Calculated properties

According to HSE12s+SOC, Pb₂HfNbO₆ in No. 225 has a density of states within about 0.2 eV of the Fermi level of 0.520 states/eV per atom.
According to r²SCAN, NiPt₂Al₄ in No. 12 has a density of states within about 0.2 eV of the Fermi level of 0.351 states/eV per atom.